[PET-OMat-S (machine-learned potential)] Mg4Ag5Bi (space group P4/mmm): modulus of rigidity (Hill average) = 16.80 GPa, Hill-averaged Young's modulus = 46.03 GPa, stiffness matrix element C11 = 70.78 GPa, stiffness matrix element C12 = 54.42 GPa, stiffness matrix element C13 = 55.58 GPa, stiffness matrix element C33 = 61.47 GPa
[MS-B86bl] Zr3SOSe3Te (space group Cm, monoclinic) (remark: doubtful: it includes the strain energy of another functional's geometry): ΔH_mix relative to Zr3S2Se3Te (Cm) and Zr3O2Se3Te (Cm) = -3.983 meV/atom
[DFT (PBEsol)] TiTaCu2Ge4 (space group P4mm, tetragonal), neutral Ta vacancy, 32-atom host supercell, chemical potentials taken from the elemental phases: formation enthalpy = 2.22 eV
[HISS+SOC] MgCd2S2Te(11-20) (space group P3m1, trigonal), 10.6 Å thick film: theoretical direct band gap = 2.300 eV
[r2SCAN+SOC] SrAg3Ga2 (space group P6/mmm, hexagonal): average DOS within approximately ±0.4 eV of the Fermi level = 0.433 states/eV per atom
[DFT (r2SCAN)] Hf2TiSe2Te4, free-standing 2D crystal (remark: doubtful): average DOS within approximately ±0.4 eV of the Fermi level = 0.231 states/eV per atom
[hybrid DFT (HSE06)] SnGe2Te3 (space group P3m1, trigonal), neutral Ge vacancy (site 1 of 2), 24-atom host supercell, chemical potentials taken from the elemental phases (remark: doubtful: it includes the strain energy of another functional's geometry): formation enthalpy = 0.26 eV
[DFT (LDA)] Sc3ZrO (space group Cm, monoclinic), neutral Sc vacancy (site 2 of 4), 30-atom host supercell, chemical potentials taken from the elemental phases (remark: doubtful: it includes the strain energy of another functional's geometry): formation enthalpy = 2.50 eV
[DFT (r2SCAN)] MnBi2Te4 (space group P-1, triclinic), Pb-for-Bi substitution (6-fold site), substituted fraction x = 1/8 (remark: not the ground state): total magnetic moment per cell = 19 μB, maximum local spin moment = 4.520 μB
[hybrid DFT (HSE06)] Sr3ScRhO6 (space group R-3c), La substituting for Sr, 1 in 12: theoretical width of the largest electronic gap close to EF = 2.686 eV, theoretical ε(lowest unoccupied) − ε(highest occupied) = 0.064 eV, total magnetic moment per cell = 1 μB, maximum local spin moment = 0.374 μB
[DFT (LDA)] CaMg5Se6(0 1 0) (space group C2/m, monoclinic), 11.7 Å thick film: electron affinity χ = 4.26 eV
[rev-vdW-DF2] BaCaCuO3 (space group P-1, triclinic), Pb-for-Ba substitution, substituted fraction x = 1/6: average DOS within approximately ±0.4 eV of the Fermi level = 0.130 states/eV per atom
[PET-OMat-S (machine-learned potential)] ScHfPd6 (space group P63/mmc), La substituting for Sc, 1 in 4: substitution energy E_sub = 0.66 eV
[HISS] GdSI, Bi-for-S substitution in a sheet, substituted fraction x = 1/12 (remark: doubtful): theoretical width of the largest electronic gap close to EF = 1.341 eV
[DFT (r2SCAN)] Co4PdAl5 (space group P4/mmm, tetragonal): minimum optical phonon frequency ω_min at the Γ point (imaginary modes negative) = 83.36 1/cm
[DFT (PBEsol)] inverse Heusler Fe2CoGe(1 1 0), 4.0 Å thick film (remark: doubtful): average DOS within approximately ±0.2 eV of the Fermi level = 1.108 states/eV per atom, spin polarization near the Fermi level = -48.92 %
[r2SCAN+D3(BJ)-ATM] HfZrSe3Te (space group C2/m, monoclinic), neutral Se vacancy (next to 2 Hf and 1 Zr), supercell of 36 atoms (remark: doubtful: the moment doesn't fit the electron count, so bands are partly filled on this k-mesh): theoretical width of the largest electronic gap close to EF = 0.288 eV, theoretical ε(lowest unoccupied) − ε(highest occupied) = 0.000 eV
[DFT (PBEsol)] MgHfNi2Bi2 (space group I-42d, tetragonal): enthalpy of formation = -0.35 eV/atom
[DFT (PBEsol)] VPd3(0001) (space group P6_3/mmc, hexagonal), 8.8 Å thick film: average DOS within approximately ±0.2 eV of the Fermi level = 0.776 states/eV per atom, spin polarization near the Fermi level = 60.17 %, maximum local spin moment = 1.428 μB
[r2SCAN+rVV10] VCo3 (space group R-3m), (0001) surface, 13.9 Å film (remark: doubtful): workfunction = 5.11 eV
[DFT (r2SCAN)] MgRuO4 (space group Pnc2), neutral Mg vacancy, 24-atom cell: mean outward displacement of first-shell atoms from the defect site = 0.097 angstrom, displacement d_max of the most displaced host atom = 0.160 angstrom
[hybrid DFT (HSE06)] Zr2RuGe2 (space group P4/mbm, tetragonal): average DOS within approximately ±0.4 eV of the Fermi level = 0.286 states/eV per atom
[DFT (r2SCAN)] Ga4SiO8(0 0 1) (space group C2/m, monoclinic), 15.1 Å thick film: surface formation energy = 1.61 J/m²
[r2SCAN0] K6Fe2O5 (space group Cm, monoclinic), S-for-O substitution (site 2 of 3), substituted fraction x = 1/10: theoretical width of the largest electronic gap close to EF = 3.595 eV, theoretical ε(lowest unoccupied) − ε(highest occupied) = 3.595 eV, total magnetic moment per cell = 0.000 μB, maximum local spin moment = 3.510 μB
[SOGGA] Cu2GaAl3 (space group P-4m2, tetragonal), neutral Al vacancy (site 2 of 3), 48-atom host supercell, chemical potentials taken from the elemental phases (remark: doubtful: it includes the strain energy of another functional's geometry): formation enthalpy = 2.33 eV
[DFT (r2SCAN)] NiCu3 (space group R-3m, rhombohedral): B0 = 180 GPa
[PET-OMat-S (machine-learned potential)] Nb2Ru (space group P-3m1): minimum optical phonon frequency ω_min at the Γ point (imaginary modes negative) = 157.6 1/cm
[DFT (PBEsol)] RuSeTe(0 0 1) (space group P2_13, cubic), 9.2 Å thick film: electron affinity χ = 4.46 eV
[r2SCAN+rVV10] CoAuCuSn3 (space group P-3m1): enthalpy of formation = -0.04 eV/atom
[DFT (r2SCAN)] GaS (space group Pnnm), (001) surface, 10.9 Å film: ionisation energy = 5.60 eV [experimental value: GaS (P63/mmc): ionisation energy = 6.5 eV]
[optB88-vdW] Na2PdSe2(1 0 0) (space group Cmc2_1, orthorhombic), 3.7 Å thick film (remark: doubtful: it includes the strain energy of another functional's geometry): surface formation energy = 0.69 J/m²
[SevenNet-0 (machine-learned potential)] Pt4Se3SO16 (space group Imm2) (remark: doubtful: it relaxed to a cell whose proportions differ from the given one's by over 8%): maximum phonon frequency at Γ (simulation cell) = 1006 1/cm, ΔH_mix relative to PtSeO4 (Cmcm) and PtSO4 (Cmcm) = -0.737 meV/atom